With r²SCAN, we obtain for monoclinic GaScIn2N4 (space group Cm) (biaxially strained by +1% in the (100) plane) a volume per atom of 11.7 A^3/atom.

With PBEsol, we obtain for tetragonal CuPt (space group P4/mmm) a volume per atom of 13.3 A^3/atom.

Calculations on Cu2SiSe3 (space group Cmc21) with PET-OMat-S (machine-learned potential) yield a bulk elastic modulus of 65 GPa.

With PET-MAD-S 1.6 (machine-learned potential), we obtain for BaPt4Cd (space group F-43m) a volume per atom of 19.5 A^3/atom.

With HSE06, we obtain for MgZnSi2P4 (space group I-4) a theoretical VBM–CBM gap of 2.04 eV.

With r²SCAN, we obtain for monoclinic InAlPAs (space group Cm) a formation energy of -0.52 eV per atom.

Calculations on Ba2BiSbO5 (space group P21) with MACE-MPA-0+D3(BJ) (machine-learned potential) yield a VRH shear modulus G of 25.46 GPa, a Young's modulus E in the Hill approximation of 66.22 GPa, a Γ-point frequency of the computational cell's topmost phonon branch of 623.6 cm-1, an E_mix (ref. Ba2Bi2O5 and Ba2Sb2O5, both P21/c) of -7.818 meV atom⁻¹, a Poisson's ratio from the Hill-averaged bulk and shear moduli of 0.301 and a polycrystalline P-wave velocity of 3.606 km s⁻¹.

With AM05, we obtain for TaWV2C4 (space group P3m1) (remark: doubtful: it includes the strain energy of another functional's geometry) a formation energy of -0.15 eV per atom.

With r²SCAN+SOC, we obtain for Au2CrO2 (space group P-3m1) a maximum site-projected spin moment of 2.707 μB and a maximum absolute site-resolved orbital moment m_orb of 0.026 μB.

Calculations on tetragonal Zn2SnSiN4 (space group I-4) with PBEsol yield a Debye temperature from elastic wave velocities of 562.0 K.

With LDA, we obtain for 1T-tin(IV) selenide (remark: without LO-TO splitting) a highest Γ-point phonon frequency of 243 cm-1.

With PET-OMat-S (machine-learned potential), we obtain for Nb5Ru (space group P4/mmm) a formation energy of -0.12 eV per atom.

With r²SCAN, we obtain for monoclinic BeMg3SeTeS2 (space group Cm) (-0.8% uniaxial strain parallel to [010]) an energy relative to the unstrained structure of 0.298 meV atom⁻¹ and a uniaxial stress (tension positive) of -0.509 GPa.

With LDA, we obtain for tetragonal KCdCl2Br (space group P4/mmm) (remark: doubtful) a m_h* (harmonic average over directions) of 0.461 m₀.

With AM05, we obtain for monoclinic SrZn2Cl5F (space group Cm) (remark: doubtful) a m_h* (harmonic average over directions) of 3.008 m₀.

Calculations on tetragonal Lu2CrAuC (space group P4/mmm) (4 GPa) with AM05 (remark: doubtful: differences from other cells or methods may come from unequal k-meshes, smearings or other settings) yield a maximum site-projected spin moment of 2.283 μB.

With r²SCAN, we obtain for GdNbO4 (space group P2/c) (remark: without LO-TO splitting) a highest Γ-point phonon frequency of 799 cm-1.

With r²SCAN, we obtain for tetragonal CdIn2SiAs4 (space group I-42m) (remark: without LO-TO splitting) a highest Γ-point phonon frequency of 371 cm-1.

Calculations on rhombohedral SrPbSn2O6 (space group R3) with MACE-MPA-0 (machine-learned potential) yield a formation energy of -1.98 eV per atom.

Calculations on tetragonal Ge3Si2C (space group I-4m2) (biaxially strained by +0.5% in the (001) plane) with r²SCAN yield a mean density of states in a window of roughly ±0.2 eV centred on E_F of 0.023 states/eV per atom, an energy relative to the unstrained structure of 0.499 meV atom⁻¹ and a direction-averaged in-plane stress σ_ip (positive for tension) of 0.950 GPa.

Calculations on orthorhombic MgCd3S2Se2 (space group Fmm2) with PBEsol yield a m_h* (harmonic average over directions) of 0.324 m₀, a VRH shear modulus G of 16.25 GPa, a Young's modulus E in the Hill approximation of 44.39 GPa, a Poisson's ratio from the Hill-averaged bulk and shear moduli of 0.366 and a polycrystalline P-wave velocity of 4.045 km s⁻¹.

With LDA, we obtain for CdI2-type silicon disulfide (biaxially strained by +1.5% in the (0001) plane) an energy relative to the unstrained structure of 5.975 meV atom⁻¹ and a direction-averaged in-plane stress σ_ip (positive for tension) of 3.560 GPa.

Calculations on tetragonal Al2Y (space group I4/mmm) with PBEsol yield a min. optical phonon freq. at Γ (imag. as negative) of 165.4 cm-1.

Calculations on MgCdZn2S4 (space group R3m) (-3.6% uniaxial strain along [11-20]) with r²SCAN (remark: without LO-TO splitting) yield a highest Γ-point phonon frequency of 390 cm-1.